Computed values

With RPBE on rescaled r2SCAN geometries, we obtain for the bound Cl–vacancy pair, with the vacancy on the C site, in tungsten semicarbide (P$\bar{3}$1m, trigonal) (most stable of the nonequivalent C vacancy sites) (remark: not checked against measurements; includes the vacancy's move to another kind of site) a log10 of the vacancy-to-host-atom ratio at which half of the chlorine is trapped at 100 °C of -12.6, a log10 of the vacancy-to-host-atom ratio at which half of the chlorine is trapped at 400 °C of -7.4 and a log10 of the vacancy-to-host-atom ratio at which half of the chlorine is trapped at 800 °C of -4.9. With r2SCAN+rVV10 on rescaled r2SCAN geometries, we obtain for Cl trapped at a vacancy of Si in Ni2Si (Pnma) (remark: not checked against measurements; the small cell strains the interstitial, raising its energy) a log10 of the vacancy-to-host-atom ratio at which half of the chlorine is trapped at 100 °C of -61.4, a log10 of the vacancy-to-host-atom ratio at which half of the chlorine is trapped at 400 °C of -34.4 and a log10 of the vacancy-to-host-atom ratio at which half of the chlorine is trapped at 800 °C of -22.0. Calculations on the bound Cl–vacancy pair, with the vacancy on the V site, in vanadium mononitride (P$\bar{6}$m2, hexagonal) with RPBE on rescaled r2SCAN geometries (remark: not checked against measurements; the lowest interstitial has a host atom off its site, which may take a high barrier to reach; in the undisturbed crystal it would dissolve less, bind to vacancies much more strongly and perhaps move faster; the small cell strains the interstitial, raising its energy) yield a log10 of the vacancy-to-host-atom ratio at which half of the chlorine is trapped at 100 °C of -45.4, a log10 of the vacancy-to-host-atom ratio at which half of the chlorine is trapped at 400 °C of -25.5 and a log10 of the vacancy-to-host-atom ratio at which half of the chlorine is trapped at 800 °C of -16.3. With RPBE on rescaled r2SCAN geometries, we obtain for the bound Cl–vacancy pair, with the vacancy on the Si site, in rhodium silicide (Pnma, orthorhombic) (remark: not checked against measurements) a log10 of the vacancy-to-host-atom ratio at which half of the chlorine is trapped at 100 °C of -62.4, a log10 of the vacancy-to-host-atom ratio at which half of the chlorine is trapped at 400 °C of -34.8 and a log10 of the vacancy-to-host-atom ratio at which half of the chlorine is trapped at 800 °C of -21.9.